DFT results

## Al2 Cl8 Sr1 (P2/c)
r2SCAN+rVV10 results
band-gap shift per unit pressure: -26.5 meV/GPa
calculated band-gap deformation potential dE_g/d ln V: 0.35 eV
calculated slope of the minimum direct gap vs. ln(V/V0): 0.35 eV
bulk modulus: 13.2 GPa

## Cl3 Fe1 Tl1 (C2/c)
r2SCAN+U+rVV10 shifted to the HSE06 gap results
threshold energy for direct absorption of 1 per micrometer: 3.58 eV
calculated offset of the absorption onset above the band gap: 0.03 eV
threshold energy for direct absorption of 10 per micrometer: 5.12 eV
direct contribution to the absorption coefficient at 589 nm: 0.00 per μm
ideal solar conversion efficiency of a 0.5 micron thick PV cell without phonon-assisted absorption: 0.4 %

## La2ScP3 (P-3m1)
r²SCAN results
modulus of the scandium nuclear quadrupole coupling e²Qq/h: 1.06 MHz
max. NQR freq. (Sc): 0.228 MHz

## Cl6 Ti2 V1 (C2/m)
r2SCAN+U+rVV10 results
mdh*: 14 m_e
effective density of states in the valence band at room temperature: 1.3e+21 cm⁻³
energy separation to the next valence band of the same spin: 0.00 eV

## Ba2 Se3 (I4_1md)
r2SCAN+rVV10 results
G: 17.3 GPa
Young's modulus of elasticity: 44.6 GPa
Poisson's ratio σ: 0.29
crystal density: 5.36 g cm⁻³
bulk modulus: 34.6 GPa
universal elastic anisotropy index: 0.60

## Bi2CuSbO6 (P21/c)
r2SCAN shifted to the HSE06 gap results
static index of refraction (electronic only): 2.34
electronic dielectric constant: 5.45
n(589 nm): 2.45
double refraction at long wavelengths: 0.088
birefringence Δn at 589 nm: 0.131
Abbe's number: 13

## Dy1 K3 Pm2 S6 (C2/m)
r2SCAN+rVV10 results
energy offset between the first and second valence bands: 0.00 eV

## Fe2 Nb3 (P4/mmm)
r²SCAN results
total magnetic moment per atom: 0.47 μ_B/atom